DFT results

[PBEsol] tetragonal Al1 Ga6 N7 in I-4m2, no. 119: elastic stiffness c13 = 149.0 GPa, elastic stiffness c33 = 270.8 GPa, elastic stiffness c44 = 154.5 GPa, isotropic Poisson ratio (VRH) = 0.263, empirically predicted hardness H_V = 16.20 GPa
[AM05] rhombohedral Al7 As1 P6 in R3m, no. 160, neutral As-on-Al antisite (AsAl) (site 4 of 7), 56 atoms/cell: total spin moment per cell = 0.000 Bohr magnetons, largest atomic spin magnetic moment = 0.000 Bohr magnetons
[r2SCAN] trigonal N7 Nb2 Ta3 V2 in P3m1, no. 156: enthalpy of formation = -1.29 eV per atom
[HSE06] C15 TaV2, Bi-for-Ta substitution (Bi_Ta), 12.5% Bi-doped: density of states within about 0.4 eV of the Fermi energy = 0.703 states/eV per atom
[BLYP] tetragonal Hf4 P1 Si1(101) in P4/mcc, no. 124, 10.1 Å thick film (remark: doubtful: it includes the strain energy of another functional's geometry): surface energy γ = 1.59 J/m²
[PBEsol] monoclinic Bi3 Ga1 O6 in P21/c, no. 14: modulus of rigidity (Hill average) = 49.18 GPa, Hill Young's modulus E_H = 130.8 GPa, isotropic Poisson ratio (VRH) = 0.330, polycrystalline longitudinal sound velocity = 4.508 km/s, transverse sound velocity v_t of the polycrystalline aggregate = 2.271 km/s
[HISS] tetragonal Ge3 Ir4 La2 Zn1 in P-4m2, no. 115, neutral vacant La site (VLa), 30 atoms/cell: density of states within about 0.4 eV of the Fermi energy = 0.377 states/eV per atom
[PBEsol] tetragonal Cd1 Ge1 K2 Se4(100) in I-42m, no. 121, 4.0 Å thick film: ionisation energy = 5.54 eV